Formula, System, Method, Remark, Result
formation of [Au(C₃H₄N₂)(OH)(H₂O)₂]²⁺ from [Au(H₂O)₄]³⁺ and C₃H₃N₂⁻ in aqueous solution with release of H₂O, "ligand, in any protonation state: imidazole", ωB97M-V/SMD//B3LYP-D4 with no outer waters, this method missed its lab check; the method's mean absolute error on like measurements is 8.1 log units, binding constant expressed as log10 K at 25 °C 54.5; ΔG° of reaction at 25 °C -311.4 kJ/mol
the aqueous equilibrium [Sn(H2O)6]⁴⁺ + Cl⁻ ⇌ [SnCl(H2O)5]³⁺ + H2O, -, PBE0-D3(BJ)/SMD//B3LYP-D4 with 12 explicit outer waters, the same calculation in ωB97M-V/SMD missed its lab check; the method's mean absolute error on like measurements is 2.2 log units, binding constant expressed as log10 K at 25 °C 4.7